Calculated properties

We ran rev-vdW-DF2 on the band of the antisymmetric C-H stretch of CH3 bonded to Si (10 modes per cell) at the reacting site after the step O-H* + SiMe3(NMe2) → O-SiMe3* + HNMe2 on trimethylsilylated α-cristobalite SiO2(101) (2.4 OSiMe3/nm², 2.4 OH/nm²) (supercell cross-section 1.6 nm²) (remark: not checked against measurements; one of several forms of this termination; the product may have lower forms) and found that its infrared intensity per cell for polarization perpendicular to the surface is 12 km/mol.